compound & space group & theory & remark & ΔE_mix vs. P42/mnm TiS₂ and P42/mnm VS₂ [meV atom⁻¹] \\
\hline
TiVS₄ & I4₁md, No. 109 & optB86b-vdW+SOC & doubtful: it includes the strain energy of another functional's geometry & 15.66 \\
TiV₃S₈ & Immm, No. 71 & optB86b-vdW+SOC & doubtful: it includes the strain energy of another functional's geometry & 10.28 \\